First-principles data

Compound & Symmetry & Case & Method & Remark & Result \\
\hline
Ga2O3 & Pbcn & Cr on Ga's site & r2SCAN with HSE06 band edges & - & transition level above valence band (+3/+2) 0.80 eV; transition level below conduction band (+3/+2) 3.50 eV; transition level above valence band (+2/+1) 1.28 eV; transition level below conduction band (+2/+1) 3.01 eV; transition level above valence band (+1/0) 1.90 eV; transition level below conduction band (+1/0) 2.39 eV \\
monoclinic HfO2 & P21/c & Si on Hf's site & DFT-HSE06 & some electrons of Si_Hf(-2) may be the host's own & transition level above valence band (-1/-2) 4.99 eV; transition level below conduction band (-1/-2) 0.69 eV \\
Al$_{2}$Ge$_{2}$O$_{7}$ & C2/c & interstitial germanium ($\mathrm{Ge_{i}}$) & DD-RSH-CAM & further charges may be stable & transition level above valence band (+4/+2) 3.03 eV; transition level below conduction band (+4/+2) 4.92 eV; transition level above valence band (+2/0) 5.33 eV; transition level below conduction band (+2/0) 2.61 eV \\
Ge7Si9 & Pm & B on Ge's site, site 1b at 0.38 0.5 1.0 & DFT-HSE06 & - & transition level above valence band (0/-1) 0.02 eV; transition level below conduction band (0/-1) 0.97 eV \\
AgNO$_{3}$ & R3c & fluorine-on-oxygen substitution ($\mathrm{F_{O}}$) & r2SCAN with HSE06 band edges & - & transition level above valence band (+1/0) 0.95 eV; transition level below conduction band (+1/0) 2.63 eV; transition level above valence band (0/-1) 1.54 eV; transition level below conduction band (0/-1) 2.04 eV \\
ordered Sc$_{0.25}$Al$_{0.75}$N & Cm & carbon-on-nitrogen substitution ($\mathrm{C_{N}}$), on the 2a site, fractional coordinates 0.3, 0, 0.29 & r2SCAN with HSE06 band edges & - & transition level above valence band (+3/+1) 0.77 eV; transition level below conduction band (+3/+1) 4.26 eV; transition level above valence band (+1/0) 0.99 eV; transition level below conduction band (+1/0) 4.04 eV; transition level above valence band (0/-1) 1.79 eV; transition level below conduction band (0/-1) 3.24 eV \\
Nb$_{2}$O$_{2}$(SO$_{4}$)$_{3}$ & Pna2$_{1}$ & interstitial niobium ($\mathrm{Nb_{i}}$) & DFT-HSE06 & - & transition level above valence band (+2/+1) 3.12 eV; transition level below conduction band (+2/+1) 1.63 eV; transition level above valence band (+1/0) 3.33 eV; transition level below conduction band (+1/0) 1.42 eV \\
ordered Ga$_{1.5}$Al$_{0.5}$O$_{3}$ & R$\bar{3}$ & interstitial oxygen ($\mathrm{O_{i}}$) & r2SCAN with HSE06 band edges & - & transition level above valence band (+2/+1) 0.74 eV; transition level below conduction band (+2/+1) 4.54 eV; transition level above valence band (+1/0) 1.40 eV; transition level below conduction band (+1/0) 3.88 eV; transition level above valence band (0/-2) 3.48 eV; transition level below conduction band (0/-2) 1.79 eV \\
Ag2Al2SeS3 & C2 & S on Al's site & r2SCAN with HSE06 band edges & - & transition level above valence band (+1/0) 0.70 eV; transition level below conduction band (+1/0) 2.21 eV; transition level above valence band (0/-1) 1.25 eV; transition level below conduction band (0/-1) 1.66 eV; transition level above valence band (-1/-2) 2.25 eV; transition level below conduction band (-1/-2) 0.66 eV \\
Zn3GaAlSe6 & R3 & Al on Ga's site & r2SCAN with HSE06 band edges & - & transition level above valence band (+1/0) 0.11 eV; transition level below conduction band (+1/0) 2.48 eV \\
Li$_{3}$AlF$_{6}$ & Pna2$_{1}$ & magnesium-on-aluminum substitution ($\mathrm{Mg_{Al}}$) & DFT-HSE06 & further charges may be stable & transition level above valence band (0/-1) 1.11 eV; transition level below conduction band (0/-1) 9.59 eV \\
SiSe$_{2}$ & P2$_{1}$/c & silicon vacancy ($\mathrm{V_{Si}}$), Wyckoff position 4e at (0.16, 0.15, 0.28) & DFT-HSE06 & further charges may be stable & transition level above valence band (+2/0) 0.03 eV; transition level below conduction band (+2/0) 3.06 eV; transition level above valence band (0/-2) 2.38 eV; transition level below conduction band (0/-2) 0.71 eV \\